Compound & Space group & Theory & Excess of the least direct gap over the band gap by DD-r2SCANH [eV] \\
\hline
GaS & R-3m & DD-r²SCANH with spin-orbit coupling & 0.20 \\
lanthanum gallium telluride (LaGaTe₂) & P2₁/m & DD-r²SCANH with spin-orbit coupling & 0.04 \\
sodium copper arsenide (Na₂CuAs) & Cmcm & DD-r²SCANH with spin-orbit coupling & 0.12 \\
strontium arsenide (Sr₃As₄) & Fdd2 & DD-r²SCANH with spin-orbit coupling & 0.26 \\